First-principles data

Au3Ag5 (space group I-4m2, no. 119) by EAM (force field) → elastic stiffness coefficient c44 52.26 GPa, Poisson's ratio νH in the Hill approximation 0.374, longitudinal sound velocity vl (polycrystalline) 3.471 km/s, isotropic aggregate VS 1.559 km/s, ΘD (elastic) 204.5 K
TaNb2As (space group I-4) by PET-OMAD-S (machine-learned potential) → elastic stiffness coefficient c44 59.55 GPa, Poisson's ratio νH in the Hill approximation 0.344, longitudinal sound velocity vl (polycrystalline) 4.966 km/s, isotropic aggregate VS 2.424 km/s, ΘD (elastic) 315.5 K
RbScTe2 (space group P63/mmc, no. 194) by MACE-MPA-0+D3(BJ) (machine-learned potential) → elastic stiffness coefficient c44 21.71 GPa, Poisson's ratio νH in the Hill approximation 0.246, longitudinal sound velocity vl (polycrystalline) 3.526 km/s, isotropic aggregate VS 2.046 km/s, ΘD (elastic) 210.6 K
CuTiGe (space group P63mc, no. 186) by PET-OMAD-S (machine-learned potential) → elastic stiffness coefficient c44 82.71 GPa, Poisson's ratio νH in the Hill approximation 0.264, longitudinal sound velocity vl (polycrystalline) 5.709 km/s, isotropic aggregate VS 3.232 km/s, ΘD (elastic) 442.9 K
Mg2MnPd3 (space group P-3m1) by SevenNet-l3i5 (machine-learned potential) (remark: not the ground state) → elastic stiffness coefficient c44 15.60 GPa, Poisson's ratio νH in the Hill approximation 0.433, longitudinal sound velocity vl (polycrystalline) 4.122 km/s, isotropic aggregate VS 1.414 km/s, ΘD (elastic) 190.7 K
FePd4 (space group I4/m, no. 87) by MEAM (force field) → elastic stiffness coefficient c44 66.71 GPa, Poisson's ratio νH in the Hill approximation 0.382, longitudinal sound velocity vl (polycrystalline) 4.614 km/s, isotropic aggregate VS 2.018 km/s, ΘD (elastic) 279.2 K
SrNi2Zn3 (space group P6/mmm, no. 191) by PET-OMat-S (machine-learned potential) → elastic stiffness coefficient c44 45.51 GPa, Poisson's ratio νH in the Hill approximation 0.298, longitudinal sound velocity vl (polycrystalline) 4.375 km/s, isotropic aggregate VS 2.346 km/s, ΘD (elastic) 303.9 K
HfZr3C2 (space group P-3m1) by PET-OMAD-S (machine-learned potential) → elastic stiffness coefficient c44 5.66 GPa, Poisson's ratio νH in the Hill approximation 0.371
CaYAl2Si2 (space group C2/m, no. 12) by SevenNet-0 (machine-learned potential) → elastic stiffness coefficient c44 23.01 GPa, Poisson's ratio νH in the Hill approximation 0.314, longitudinal sound velocity vl (polycrystalline) 5.341 km/s, isotropic aggregate VS 2.782 km/s, ΘD (elastic) 334.3 K
Pt8Cu (space group I4/mmm, no. 139) by EAM (force field) → elastic stiffness coefficient c44 91.52 GPa, frequency of the highest optical mode at Γ in the computed cell 183.6 cm^-1, Poisson's ratio νH in the Hill approximation 0.381, longitudinal sound velocity vl (polycrystalline) 4.276 km/s, isotropic aggregate VS 1.875 km/s, ΘD (elastic) 258.1 K
NbNi4P2 (space group P42/mnm, no. 136) by MACE-MPA-0 (machine-learned potential) → elastic stiffness coefficient c44 92.79 GPa, Poisson's ratio νH in the Hill approximation 0.329, longitudinal sound velocity vl (polycrystalline) 6.242 km/s, isotropic aggregate VS 3.153 km/s, ΘD (elastic) 461.1 K
Zn4Se2STe (space group I-42m, no. 121) by SevenNet-l3i5 (machine-learned potential) → elastic stiffness coefficient c44 30.69 GPa, frequency of the highest optical mode at Γ in the computed cell 271.2 cm^-1, energy of mixing ΔE_mix (reference states: Zn4Se3Te and Zn4S3Te, both in space group I-42m) -1.939 meV per atom, Poisson's ratio νH in the Hill approximation 0.335, longitudinal sound velocity vl (polycrystalline) 4.160 km/s, isotropic aggregate VS 2.074 km/s
LiRhS2 (space group P-3m1, no. 164) by AM05 → elastic stiffness coefficient c44 33.60 GPa, Poisson's ratio νH in the Hill approximation 0.263, longitudinal sound velocity vl (polycrystalline) 5.263 km/s, isotropic aggregate VS 2.985 km/s, ΘD (elastic) 395.9 K
HfIrSn (space group F-43m, no. 216) by PBEsol → elastic stiffness coefficient c44 42.89 GPa, Poisson's ratio νH in the Hill approximation 0.364, longitudinal sound velocity vl (polycrystalline) 4.132 km/s, isotropic aggregate VS 1.910 km/s, ΘD (elastic) 232.8 K
Pd5Sn (space group R32) by SevenNet-l3i5 (machine-learned potential) → elastic stiffness coefficient c44 30.05 GPa, Poisson's ratio νH in the Hill approximation 0.398, longitudinal sound velocity vl (polycrystalline) 4.311 km/s, isotropic aggregate VS 1.778 km/s, ΘD (elastic) 236.5 K
Rb2NiCl5 (space group I4mm) by PET-OMat-S (machine-learned potential) → elastic stiffness coefficient c44 6.93 GPa, frequency of the highest optical mode at Γ in the computed cell 340.7 cm^-1, Poisson's ratio νH in the Hill approximation 0.277, longitudinal sound velocity vl (polycrystalline) 2.623 km/s, isotropic aggregate VS 1.458 km/s, ΘD (elastic) 154.0 K